crystal	symmetry	system	theory	remark	result
aqueous cleavage of the Si-Si bond of Si(OH)-Si across the dimer of a nine-atom cage cut from Si(100) and capped with H (a cluster model of silicon) by water	-	+3 explicit H2O, pure H2O, direct, no adduct	ωB97M-V/SMD//B3LYP-D4	this method missed its lab check; a lower path may exist	gas-phase electronic contribution to ΔG‡ at 25 °C 46.9 kJ mol⁻¹; continuum solvation contribution to the Gibbs energy of activation at 25 °C -13.0 kJ mol⁻¹; ZPE part of the Gibbs barrier (25 °C) -2.7 kJ mol⁻¹; ΔH_therm contribution to ΔG‡(25 °C) -1.0 kJ mol⁻¹; entropic barrier −TΔS‡ at 25 °C 47.6 kJ mol⁻¹
(10-10)-plane 180° domain wall of wz-Al0.574Mg0.213Zr0.213N	-	zigzag IDB* wall, 1 random configuration, cell size 216 sites	PBEsol on r2SCAN+rVV10 geometries	not checked against measurements	domain wall energy per unit area 163 mJ/m²
wurtzite-structure AlN with 16.7% of its cation sites occupied by Y	-	(0001) film, 0% biaxial strain, one Al40Y8N48 SQS	DFT (PBEsol)	the same calculation in r2SCAN+rVV10 missed its lab check	ε_∞,⊥ 5.14; optical dielectric constant along the c-axis 5.31
amorphous InGaZnO4 (cooled at 270 K/ps)	-	O atom (bonded to 2 In, 1 Ga and 1 Zn; to 1 In, 1 Ga and 1 Zn without the defect; 3.55 Å from the defect) at an O vacancy holding one H (charge +1; as H on metal; the missing O was bonded to 2 In and 2 Zn; nearest metals In at 1.9 Å, In at 2.4 Å, Zn at 2.8 Å, Zn at 2.8 Å and Zn at 3.0 Å)	HSE06 on r2SCAN geometries	such values missed their lab check; a learned potential made the glass	¹⁷O quadrupolar coupling constant C_Q 2.11 MHz
hydroxylated α-quartz SiO2(0001) (9.7 geminal silanols/nm²)	-	etch step (*O)2SiF2 + H2O(g) + H2O(g) → (*O)SiF2(OH) + *OH + H2O(g) (H2O breaking the Si-O back bond, with a second H2O as the proton's relay), 1.44 nm² surface cell	RPBE//r2SCAN+rVV10	not checked against measurements	E(slab with both reactants co-adsorbed) − E(slab) − ΣE(isolated molecules) -0.55 eV; relative energy of the separated products (separated reactants = 0) 0.58 eV; ΔE_r for the most favorable site identified (isolated reactants → isolated products) 0.05 eV; reaction energy before product desorption (relative to isolated reactants) 0.47 eV
aqueous Ge-Si scission with HF2⁻ as the etching species (GeH2(SiH3)-SiH3 cluster for SiGe)	-	3 additional explicit water molecules, 1 M etchant, direct pathway without adduct formation	LC-ωPBE-D3(BJ)/SMD//B3LYP-D4	this method missed its lab check; the change with temperature is unreliable; ωB97M-V's barriers for Ge and SiGe are far above those from measured etch rates	lg(k/s⁻¹) per bond from Eyring theory at 80 °C and c(etchant) = 1 mol/L -14.0
aqueous oxidation of the Ge-Ge bond of GeH(SiH3)2-GeH3 (a cluster model of SiGe) by peracetic acid	-	+3 explicit H2O, 1 M etchant, 1-step oxidation	ωB97M-V/C-PCM//B3LYP-D4	this method missed its lab check; B3LYP-D4 and ωB97M-V disagree, so the saddle may be misplaced; probably too high, as this functional overestimates saddles with a long O-O bond; ωB97M-V's barriers for Ge and SiGe are far above those from measured etch rates	maximum Gibbs energy rise from the reactants or any minimum to a later transition state at 25 °C 167.0 kJ mol⁻¹; lg(k/s⁻¹) per bond from Eyring theory at 25 °C and c(etchant) = 1 mol/L -16.5
Cu3Al	Pmmn	in the setting with a < b	RPBE	not checked against measurements	unbound Schottky defect formation energy per f.u. 3.92 eV; E_f of an antisite pair at infinite separation 0.64 eV; E_f(V_Cu + Cu_i) at infinite separation 3.72 eV; E_f(V_Al + Al_i) at infinite separation 4.57 eV
clean (110) facet of W	-	reaction [C8H18O3P]H* + HfCp(NMe2)3 → [C8H18O3P]Hf(C5H5)(NMe2)2* + HNMe2 (HfCp(NMe2)3 = (cyclopentadienyl)tris(dimethylamido)hafnium) at a full inhibitor layer of octylphosphonic acid (bound by OctPO3H2 → PC8H18O3* + ½ H2; 5.4 per nm²), 1.48 nm² supercell	rev-vdW-DF2//r2SCAN+rVV10	not checked against measurements; from a constrained structure, not a true saddle	E_TS relative to the separated reactants 9.62 eV; activation barrier from the adsorbed state 10.14 eV
Nb-N scission by H3PO4 at an oxidized Nb nitride surface (aqueous, cluster model NbO(OH)2-NHNbO(OH)2)	-	explicit solvation by 3 further H2O, 1 mol dm⁻³ etchant, mechanism in which the metal first coordinates the new ligand	PBE0-D3(BJ)/SMD//B3LYP-D4	this method missed its lab check; the change with temperature is unreliable; another path, with a much lower barrier, may be taken instead; the metal has fewer neighbors than in many solids, so may react far more easily than its film; the metal may hold too few waters; ωB97M-V's barriers on metals are below measured ones; forms with a further bridge, which can be much lower, were left out	lg(k/s⁻¹) per bond from Eyring theory at 80 °C and c(etchant) = 1 mol/L 8.4; lg(k/s⁻¹) per bond from Eyring theory at 160 °C and c(etchant) = 1 mol/L 9.2
the gas-phase ion-pair formation e⁻ + Ir(EtCp)(cod) → Ir(cod)⁺ + EtCp⁻ + e⁻	-	cod: 1,5-cyclooctadiene	r2SCAN-D4//ωB97X-D3(BJ)	not checked against measurements	0 K thermochemical threshold energy 9.02 eV
wurtzite AlN with In on 16.7% of the cation sites	-	(0001) film at +3% biaxial strain, one quasi-random Al40In8N48 cell, lowest unconstrained path found for polarization reversal in 48 formula units	DFT-LDA	not checked against measurements	polarisation switching barrier 80.4 meV per formula unit
gaseous InFCl2	-	name: dichlorofluoroindium	ωB97X-D3(BJ)	-	q_Hirshfeld(In) 0.77 e; q_Hirshfeld(F) -0.34 e; Hirshfeld atomic charge of each Cl -0.21 e
clean (111) facet of Pt	-	reaction Ru(PhEt)(Et-chd) → C16H21Ru* + H* (by C-H scission; Ru(PhEt)(Et-chd) = (1-ethyl-1,4-cyclohexadiene)(ethylbenzene)ruthenium), in-plane cell area 1.07 nm², pressure of the gas 10 Pa	transition-state theory on rev-vdW-DF2//r2SCAN+rVV10	this method missed its lab check on sticking probabilities; assumes that the H is carried off; crowded by its periodic images; its electronic state is in doubt; the adsorbed molecule has a nearly broken bond; with estimated vibrations	base-10 logarithm of the per-site net rate in s⁻¹ at 150 °C, assuming no competing reactions 2.4; base-10 logarithm of the per-site net rate in s⁻¹ at 250 °C, assuming no competing reactions 4.0; base-10 logarithm of the per-site net rate in s⁻¹ at 350 °C, assuming no competing reactions 4.1; base-10 logarithm of the per-site net rate in s⁻¹ at 450 °C, assuming no competing reactions 4.0
amorphous In-Ga-Zn oxide (In:Ga:Zn = 3:1:2)	-	Zn atom (bonded to 4 O; 2.58 Å from the defect) at interstitial H (charge -1; as a hydroxyl; nearest metals Zn at 2.4 Å, Zn at 2.4 Å, Zn at 2.6 Å, In at 2.6 Å and In at 2.7 Å)	HSE06 on r2SCAN geometries	such values missed their lab check; a learned potential made the glass; it may ionize in a larger cell; metals trap two of the electrons, and in HSE06 such forms are almost never as stable as charge +1	⁶⁷Zn quadrupole coupling constant (C_Q) 16.9 MHz
gaseous LaMe3	-	name: trimethyllanthanum	r2SCAN-D4//ωB97X-D3(BJ)	not checked against measurements	vertical ionisation energy (VIE) 7.61 eV; adiabatic IE 7.09 eV; vertical electron affinity (VEA) 0.66 eV; EA_adiab 0.70 eV; VDE of the anion 0.76 eV
indium zinc oxide (amorphous, 2 In per 1 Zn)	-	In atom (bonded to 5 O; to 6 O without the defect; 3.59 Å from the defect) at interstitial H (charge +1; as a hydroxyl; nearest metals In at 2.6 Å, In at 2.6 Å, Zn at 2.7 Å, Zn at 2.8 Å and Zn at 3.0 Å)	DFT (r2SCAN)	not checked against measurements; a learned potential made the glass; includes a lasting rearrangement of the glass; without the cell's charged background, about 0.2 eV higher per unit of positive charge; with the core hole its sign may differ	In 1s binding energy shift without final-state effects, relative to the In average in the defect-free film 0.00 eV; In 1s BE shift (initial state only, same atom, defective minus pristine) -0.09 eV
the aqueous equilibrium [Zn(C5H7O2)(H2O)4]⁺ ⇌ [Zn(C5H7O2)(OH)(H2O)3] + H⁺	-	ligand, in any protonation state: acetylacetonate	PBE0-D3(BJ)/SMD//B3LYP-D4 with 12 explicit outer waters	the same calculation in ωB97M-V/SMD missed its lab check; the method's mean absolute error on like measurements is 2.2 log units	acid dissociation exponent at 25 °C 8.1
2H-AlN	-	substitutional gold impurity at the aluminum site (Au_{Al}), charge state -2, free-carrier scattering neglected, defect concentration 1 × 10²⁰ cm⁻³	PBEsol (partly with r2SCAN force constants) + T-matrix and Boltzmann transport	the same calculation in r2SCAN missed its lab check on dopants that give free carriers; the defect's scattering is probably a little low; from a small supercell, whose images affect the defect strongly; rough, as an atom is too loosely held to be harmonic	mean phonon relaxation rate due to defect scattering at 2 THz 320 ns⁻¹; mean phonon relaxation rate due to defect scattering at 3 THz 19 ns⁻¹; mean phonon relaxation rate due to defect scattering at 4 THz 24 ns⁻¹; mean phonon relaxation rate due to defect scattering at 6 THz 110 ns⁻¹; mean phonon relaxation rate due to defect scattering at 8 THz 160 ns⁻¹; mean phonon relaxation rate due to defect scattering at 12 THz 160 ns⁻¹
hydroxyl-covered monoclinic HfO2(-111) with OH densities of 2.3 nm⁻² (terminal) and 2.3 nm⁻² (bridging)	-	surface Hf atom (bonded to 6 O, and to O of the adsorbate; 1.9 Å below the adsorbate-free surface's top heavy atom) beside intact adsorbed N2O, adsorption density 0.76 nm⁻²	PBEsol ΔSCF on r2SCAN+rVV10 geometries	its lab check passed, but had no case like this; less sure for a transition metal in a compound	ΔE_B(Hf 4f7/2) relative to the substrate line 0.21 eV
B2 NiAl	Pm-3m	r2SCAN-optimized geometry	LAK	-	v_F (Fermi-surface average) 7.58 ×10⁵ m/s
amorphous indium gallium zinc oxide with an atomic ratio of In:Ga:Zn = 4:2:3	-	O atom (bonded to 2 In, 1 Ga and 1 Zn; to 2 In and 1 Ga without the defect; 2.63 Å from the defect) at an O vacancy holding one H (charge +1; as H on metal; the missing O was bonded to 1 In, 1 Ga and 1 Zn; nearest metals Ga at 2.0 Å, Zn at 2.0 Å, In at 2.2 Å, In at 3.2 Å and In at 3.3 Å)	DFT (r2SCAN)	such values missed their lab check; a learned potential made the glass; includes a lasting rearrangement of the glass	¹⁷O quadrupolar coupling constant C_Q 4.24 MHz; quadrupolar asymmetry parameter η_Q 0.35
aqueous conversion of [Cu(C2F3O2)(H2O)5]⁺ (octahedral, doublet, ligand bound by 1 carboxyl O) to [Cu(C2F3O2)(H2O)3]⁺ (square planar, doublet, ligand bound by 1 carboxyl O)	-	balanced by liquid water; ligand, in any protonation state: trifluoroacetate	PBE0-D3(BJ)/SMD//B3LYP-D4 with no outer waters	not checked against measurements	standard Gibbs free energy change at 25 °C 15.3 kJ mol⁻¹
aqueous [TiF3(H2O)3]	-	octahedral, doublet	ωB97M-V/SMD//B3LYP-D4 with no outer waters	-	lowest Ti–F bond order (Wiberg) 0.56; Ti–F Wiberg bond index (highest value) 0.63; WBI_min(Ti–OH2) 0.22; maximum Ti–OH₂ Wiberg bond index 0.30
the gas-phase reaction NiCl2(tmeda) → NiCl2 + tmeda	-	tmeda: tetramethylethylenediamine	PBE0-D3(BJ)	not checked against measurements	bond dissociation enthalpy at 298 K 224.5 kJ mol⁻¹; entropy change of the reaction at 298 K and 1 bar 181 J/(mol K)
the gas-phase dissociation NiCl2(AsH3)⁻ → NiCl2⁻ + AsH3	-	-	ωB97M-V//ωB97X-D3(BJ)	not checked against measurements	ΔE of dissociation at 0 K 0.17 eV
adlayer of ZrCp on Si-terminated ZrSi2(021) (axes c < a < b)	-	surface cell area 1.53 nm²	rev-vdW-DF2	-	work function at an adsorbate density of 5.2 nm⁻² 3.70 eV; average QTAIM (Bader) charge per adsorbate at 5.2 nm⁻² 0.56 e
dissociative electron attachment to gas-phase RuF4 yielding RuF3⁻ + F	-	-	CCSD(T)//ωB97X-D3(BJ)	not checked against measurements	0 K thermochemical threshold energy 0.39 eV
Si-terminated MnP-type RhSi(011) with one Si atom replaced by Pt at a depth of 4.2 Å	-	b < a < c setting	rev-vdW-DF2	this method missed its lab check on pure metals	E_f(Pt_Si) with respect to solid Pt and Si 3.02 eV
the gas-phase dissociative ionization e⁻ + GaCl2(OMe) → GaCl(OMe)⁺ + Cl + 2 e⁻	-	-	r2SCAN-D4//ωB97X-D3(BJ)	not checked against measurements	0 K thermochemical threshold energy 12.04 eV
the first transition state in the aqueous cleavage of the Ge-H bond of Ge(GeH3)(OH)2-H (a cluster model of germanium) by HF	-	3 further explicit waters, etchant at 1 mol/L, associative path; at this point: Ge-F forms and 2 H transfers	B3LYP-D4/C-PCM	-	Ge-H bond distance (bond to the leaving group) 1.533 angstrom; imaginary-mode frequency ν_i (magnitude) 657 cm^-1; bond-forming Ge–F distance 2.274 angstrom; angle between the incoming and leaving groups at the reaction center 80 °
zinc-blende GaP	-	substitutional oxygen impurity at the phosphorus site (O_{P}), total spin moment of 0 μB in the +1 charge state and 1 μB in the 0 charge state	HISS	this level is far from its measurements; such values missed their lab check	free-to-bound emission linewidth at 0 K (electron capture in charge state +1) 0.14 eV; full width at half maximum of the emission band at 0 K for hole capture at charge 0 0.24 eV